DFT results

slab model of the monoclinic HfO$_{2}$ (-111) surface (P21/c, free-standing, 6 cation layers), with 2 H2O taken up on each face, doped with 2 Al for Hf and 1 O vacancy per 44 Å² cell, dopants in the outermost cation layer | LDA on r2SCAN+rVV10 geometries (remark: not checked against measurements; includes a lasting rearrangement of the host) | E$_{sol}$(Al) w.r.t. α-Al₂O₃ and monoclinic HfO$_{2}$ 0.445 eV per Al